Simulation summary

adsorbate-free (111) surface of CoSi2 with Si/Co/Si as its top three atomic layers, surface Si atom (bonded to 2 Co and Si, and to F and C of the adsorbate; 0.3 Å above the adsorbate-free surface's top heavy atom) beside reacted CF (split into C (on Si) and F (on Si)), at a coverage of 0.91/nm²
functional: r²SCAN ΔSCF on r²SCAN+rVV10 geometries
remark: its lab check passed, but had no case like this; other products may be lower
EB(Si 2p3/2) (EF = 0, calibrated to one experimental line): 100.04 eV
Si 2p3/2 core-level shift with respect to the substrate line: 0.65 eV
Si 2p3/2 core-level shift excluding final-state screening, relative to the same line of the substrate: 0.42 eV
final-state component of the Si 2p3/2 CLS (referenced to the substrate line): 0.23 eV

W_4 on fully CH3-terminated Si(111) (one CH3 on each top Si atom), lowest in energy among the flat-lying isomers
functional: r²SCAN+rVV10
smallest W-W separation within the cluster: 2.29 angstrom
shortest distance to a surface H atom: 2.34 angstrom
overall charge state of the cluster from Bader charge analysis: 0.12 e
net spin magnetisation of the cluster by Hirshfeld partitioning: 0.0 μB
energy to detach the cluster from the support with its shape held frozen (positive if bound): 0.89 eV

amorphous Al2O3 with 7.2 OH/nm², reaction Mo(cht)(CO)3 → Mo(cht)(CO)2* + CO (Mo(cht)(CO)3 = tricarbonyl(cycloheptatriene)molybdenum) at a full inhibitor layer of butylphosphonic acid (bound by BuPO3H2 + OH* → PC4H10O3* + H2O; 5.4 per nm²), 1.11 nm² supercell, gas pressure 10 Pa
functional: transition-state theory on optB88-vdW//r²SCAN+rVV10
remark: not checked against measurements; from a constrained structure, not a true saddle; one patch of a glass that a learned potential made; the reference layer relaxed to a lower form; the slab has a lower form; with estimated vibrations
log10 of the forward rate constant from the adsorbed state (s⁻¹) at 250 °C: -123.0

zinc blende AlN with Zn on 25% of the cation sites and W on 8.33% of the cation sites, stress-free, one quasi-random Al32Zn12W4N48 cell
functional: HSE06 on r²SCAN+rVV10 geometries
remark: not checked against measurements
ΔEv relative to wurtzite (anion alignment): -0.38 eV
ΔEc relative to wurtzite (anion-aligned): 0.52 eV

amorphous In-Ga-Zn oxide (In:Ga:Zn = 5:1:6), O atom (bonded to 1 In and 3 Zn at 1.93 to 2.43 Å), defect-free, quenched sample 2
functional: r²SCAN with semicore states
remark: such values missed their lab check; a learned potential made the glass
oxygen-17 quadrupolar coupling C_Q: -2.45 MHz

Pca2_1 Hf0.5Zr0.5O2:(Y,Ti) with 6.25% Y and 3.12% Ti on the cation sublattice and 1.56% charge-compensating V_O on the O sublattice, σ = 0, single SQS configuration, Zr15Hf14Y2TiO63
functional: HSE06
remark: not checked against measurements
BH: 185 GPa
Hill shear modulus, GH: 98 GPa

(10-14) NiCl2 surface, reaction Ni* + 2 Cl* + Hdmae(g) → Ni vacancy + NiCl(dmae)(g) + HCl(g) (dmae = 2-dimethylaminoethoxide) at a top Ni atom (originally bonded to 5 Cl), 1.44 nm² supercell
functional: ωB97M-V//r²SCAN+rVV10
remark: r2SCAN+rVV10 missed its lab check on which materials etch
overall reaction energy per removed atom: 3.17 eV

InGaZnO4 in the amorphous state, Ga atom (neighbours O at 1.82, 1.87 and 1.91 Å; H at 1.57 Å; nearest metal In at 2.91 Å; 1.57 Å from the defect) at interstitial H (charge -1; as H on metal; nearest metals Ga at 1.6 Å, In at 2.1 Å, In at 2.7 Å, Zn at 3.3 Å and In at 3.4 Å)
functional: r2SCAN
remark: such values missed their lab check; a learned potential made the glass; usually not the lowest form at this charge
C_Q(⁷¹Ga): 21.7 MHz
quadrupolar asymmetry: 0.54

H interstitial in amorphous Ga-Zn-O (Ga:Zn = 1:5), 150-atom supercell, sample 3, EF at the CBM, referenced to ½H2
functional: HSE06
remark: a learned potential made the glass; not checked against measurements
ΔEf of the most stable configuration among the sites, q = +1: -0.64 eV
formation energy at the most stable site in charge state -1 (hydride only at charge -1): 0.44 eV
defect formation energy at the lowest-energy site (q = -1, OH beside two trapped electrons): 0.22 eV

nickel monoaluminide (Pm-3m, No. 221), free-standing 0.74 nm thick (111) film, ordered array of 7.1 nitrogen adatoms per nm² on the upper face of 9 atomic layers ending in aluminum on both sides
functional: r2SCAN
remark: this method missed its lab check on elements' work functions
work function Φ averaged over both faces: 4.28 eV

amorphous SiO2 with 4.1 OH/nm², bis(ethylcyclopentadienyl)ruthenium adsorbed on a full inhibitor layer of (diethylamino)trimethylsilane (bound by SiMe3(NEt2) + H* → SiC3H9* + C4H11N; 2.8 per nm²), less one molecule per cell,, 1.45 nm² supercell, gas pressure 10 Pa
functional: transition-state theory on HSE06-D3(BJ)//r²SCAN+rVV10
remark: not checked against measurements; one patch of a glass that a learned potential made; the slab has a lower form; with estimated vibrations
log10 of the equilibrium fractional coverage by the intact molecule at 250 °C, ignoring reactions: -6.4

gas-phase reaction SiH2I2 + HF → SiH2FI + HI
functional: CCSD(T)//PBE0-D3(BJ)
ΔH(298 K) of reaction: -53.6 kJ/mol

silyl-transfer reaction WCl5 + SiHCl3 → W(SiCl3)Cl4 + HCl in the gas phase
functional: r²SCAN-D4//ωB97X-D3(BJ)
remark: not checked against measurements; strong spin-orbit coupling is left out
molar reaction enthalpy ΔrH at T = 298 K: 86.9 kJ/mol

H2* dissociation to 2 H* on acac/Ru(0001) at 2.5 acac/nm², 1.59 nm² cell, acac: acetylacetonate
functional: r²SCAN+rVV10//rev-vdW-DF2
remark: the same calculation in rev-vdW-DF2 missed its lab check on clean surfaces' barriers
transition-state energy relative to the adsorbed reactant: 0.01 eV
reverse activation energy relative to the separately adsorbed products: 0.73 eV
apparent activation barrier, referenced to the gas-phase reactant: -0.56 eV

Al(CH3)F* on Al/Ir-terminated IrAl(110)
functional: rev-vdW-DF2
q_Bader(ads): 0.50 e
change in work function due to adsorption of one adsorbate per 1.02 nm²: -0.09 eV
wavenumber of the stiffest harmonic adsorbate mode: 3014 1/cm

4H-SiC(0001) with a single hydrogen atom chemisorbed on each first-layer Si atom, etch step (*C)3SiH + H2O(g) + H2O(g) → (*C)3Si(OH) + H2(g) + H2O(g) (H2O replacing H, with a second H2O as the proton's relay), cell area 0.98 nm²
functional: HSE06-D3(BJ)//r²SCAN+rVV10 with a ωB97M-V cluster correction
remark: r2SCAN+rVV10 missed its lab check on barriers; on the hexagonally stacked one of this polytype's two terraces
activation energy from the adsorbed state: 1.48 eV
transition-state energy relative to the separated reactants: 1.03 eV
reverse activation energy relative to the adsorbed products: 2.24 eV